{"formula": "tetragonal KYMo2O6", "sg": "P4/mmm, tetragonal", "xc": "PBEsol", "electronic density of states near the Fermi level (within about 0.2 eV) [states/eV per atom]": 0.357}
{"formula": "monoclinic Pt3CoGeSi3", "sg": "Pm, monoclinic", "case": "constrained to the Pt3PdGeSi3 lattice", "xc": "PBEsol", "electronic density of states near the Fermi level (within about 0.2 eV) [states/eV per atom]": 0.304}
{"formula": "rock-salt CdTe", "case": "-1.5% [110] uniaxial strain", "xc": "LDA", "electronic density of states near the Fermi level (within about 0.2 eV) [states/eV per atom]": 0.469, "mean Fermi velocity ⟨vF⟩ [10⁵ m/s]": 5.714}
{"formula": "trigonal AgPd", "sg": "P3m1, trigonal", "xc": "MS2", "electronic density of states near the Fermi level (within about 0.2 eV) [states/eV per atom]": 0.738, "mean Fermi velocity ⟨vF⟩ [10⁵ m/s]": 4.359}
{"formula": "η-AuSn4", "sg": "Ccce, orthorhombic", "xc": "PBEsol+D3(BJ)", "electronic density of states near the Fermi level (within about 0.2 eV) [states/eV per atom]": 0.445}
{"formula": "monoclinic Ta2ZrCN2", "sg": "Pm, monoclinic", "xc": "LDA", "electronic density of states near the Fermi level (within about 0.2 eV) [states/eV per atom]": 0.452}
{"formula": "In2GaNAs2", "sg": "P3m1", "case": "at 1.5 GPa", "xc": "PBE", "electronic density of states near the Fermi level (within about 0.2 eV) [states/eV per atom]": 0.182}
{"formula": "hexagonal SiPb", "sg": "P63/mmc, hexagonal", "xc": "r2SCAN", "electronic density of states near the Fermi level (within about 0.2 eV) [states/eV per atom]": 0.556, "Voigt–Reuss–Hill shear modulus [GPa]": 19.83, "isotropic Young's modulus in the Voigt–Reuss–Hill (VRH) scheme [GPa]": 53.02, "C11 [GPa]": 68.98, "C12 [GPa]": 39.45, "C13 [GPa]": 46.63}
{"formula": "hexagonal MoSbI", "sg": "P-6m2, hexagonal", "case": "under an applied pressure of 1.5 GPa", "xc": "rev-vdW-DF2", "electronic density of states near the Fermi level (within about 0.2 eV) [states/eV per atom]": 1.032}
{"formula": "rhombohedral Ba2N", "sg": "R-3m, rhombohedral", "xc": "r2SCAN+rVV10", "electronic density of states near the Fermi level (within about 0.2 eV) [states/eV per atom]": 0.531, "mean Fermi velocity ⟨vF⟩ [10⁵ m/s]": 3.108}
{"formula": "AuHgPbP2", "sg": "Cm", "case": "-1.2% uniaxial strain along [001]", "xc": "PBE", "electronic density of states near the Fermi level (within about 0.2 eV) [states/eV per atom]": 0.328}
{"formula": "orthorhombic MnFePtPd", "sg": "Pmmm, orthorhombic", "xc": "PBEsol", "remark": "not the ground state", "electronic density of states near the Fermi level (within about 0.2 eV) [states/eV per atom]": 1.108, "mean Fermi velocity ⟨vF⟩ [10⁵ m/s]": 3.103, "degree of spin polarisation around EF [%]": -41.82, "max. atomic spin moment ms [μB]": 3.479}
{"formula": "rhombohedral Mn3Co2O5", "sg": "R-3m, rhombohedral", "xc": "PBE", "electronic density of states near the Fermi level (within about 0.2 eV) [states/eV per atom]": 0.931, "degree of spin polarisation around EF [%]": -23.39, "max. atomic spin moment ms [μB]": 4.202}
{"formula": "orthorhombic PtSi", "case": "ε_biax = -3.6% in the (001) plane, all other strains zero", "xc": "r2SCAN", "remark": "doubtful: the k-mesh, or the interpolation on it, may be too coarse", "electronic density of states near the Fermi level (within about 0.2 eV) [states/eV per atom]": 0.204}
{"formula": "MnP-type NiSi", "sg": "Pnma, orthorhombic", "case": "+2% (001) biaxial strain", "xc": "PBE", "electronic density of states near the Fermi level (within about 0.2 eV) [states/eV per atom]": 0.262, "strain energy [meV/atom]": 9.039, "mean in-plane stress σ∥ (positive = tensile) [GPa]": 5.619}
{"formula": "monoclinic Pt3Cu5", "sg": "P2/m, monoclinic", "xc": "revTPSS", "electronic density of states near the Fermi level (within about 0.2 eV) [states/eV per atom]": 0.541}
{"formula": "hexagonal TaW2N3", "sg": "P-6m2, hexagonal", "case": "-2% (0001) biaxial strain", "xc": "PBE", "electronic density of states near the Fermi level (within about 0.2 eV) [states/eV per atom]": 0.414, "strain energy [meV/atom]": 19.27, "mean in-plane stress σ∥ (positive = tensile) [GPa]": -14.89}
{"formula": "AgCuAl2", "sg": "P-6m2", "case": "+1% biaxial strain in the (10-10) plane", "xc": "BLYP", "electronic density of states near the Fermi level (within about 0.2 eV) [states/eV per atom]": 0.251}
{"formula": "monoclinic Nb2S3Se", "sg": "Pm, monoclinic", "xc": "SCAN", "electronic density of states near the Fermi level (within about 0.2 eV) [states/eV per atom]": 0.758}
{"formula": "trigonal LaYV2O6", "sg": "P-3m1, trigonal", "xc": "PBEsol", "electronic density of states near the Fermi level (within about 0.2 eV) [states/eV per atom]": 0.450, "degree of spin polarisation around EF [%]": 63.41, "max. atomic spin moment ms [μB]": 1.279}
{"formula": "orthorhombic TaGeSi", "sg": "Fdd2, orthorhombic", "case": "+0.5% [100] uniaxial strain", "xc": "SCAN", "electronic density of states near the Fermi level (within about 0.2 eV) [states/eV per atom]": 0.272}
{"formula": "monoclinic Nb3Co3SnGeSi2", "sg": "Pm, monoclinic", "case": "+1% [100] uniaxial strain", "xc": "r2SCAN", "remark": "doubtful: the cells may differ in a second way, such as a distortion that only some of them made, so their differences needn't come from the stated change", "electronic density of states near the Fermi level (within about 0.2 eV) [states/eV per atom]": 0.805, "strain energy [meV/atom]": -0.584, "uniaxial stress (tension positive) [GPa]": 0.154}
{"formula": "orthorhombic Mo4Ag", "sg": "Fmmm, orthorhombic", "case": "+1.5% [010] uniaxial strain", "xc": "PBE", "electronic density of states near the Fermi level (within about 0.2 eV) [states/eV per atom]": 0.665, "strain energy [meV/atom]": 2.323, "uniaxial stress (tension positive) [GPa]": 3.254}
{"formula": "hcp Cu", "sg": "P63/mmc", "case": "+2.4% biaxial strain in the (11-20) plane", "xc": "PBE", "electronic density of states near the Fermi level (within about 0.2 eV) [states/eV per atom]": 0.329, "mean Fermi velocity ⟨vF⟩ [10⁵ m/s]": 9.595, "mean in-plane stress σ∥ (positive = tensile) [GPa]": 4.723}